Calculated properties

| crystal | space group | system | method | remark | result |
|---|---|---|---|---|---|
| Al3Ni5 | P3m1, trigonal | - | HSE06 hybrid DFT | - | net magnetization 0.3 μ_B/atom |
| K3SbO4 | Imm2 | - | HSE06 hybrid DFT | - | theoretical minimum vertical band gap 3.910 eV; directionally averaged hole effective mass (harmonic mean) 3.378 m_0 |
| AlIn6Sb7 | R3m, rhombohedral | +2% axial strain along [0001] at fixed cross-section | PET-OMAD-S (machine-learned potential) | - | E(ε) − E(0) 3.430 meV atom⁻¹; uniaxial stress σ (positive in tension) 1.586 GPa |
| TiNbSe4 | C2/m | - | DFT-LDA | doubtful: it includes the strain energy of another functional's geometry | formation energy per atom -0.8 eV atom⁻¹ |